Simulation summary

Q: What does r²SCAN+rVV10 give for a single Mn adatom on Cu(110) under 3% of biaxial tension (remark: the adatom is metastable, as it's lower once it enters or rearranges the surface)?
A: The adatom–Cu bond length (shortest) at the most stable site is 2.44 Å, the perpendicular height over the clean surface's highest atom, in the most favorable site is 1.26 Å, the Bader charge in the most favourable adsorption site is 0.59 e and the magnitude of the adatom's Hirshfeld magnetic moment (spin only) at the lowest-energy site is 4.67 μ_B.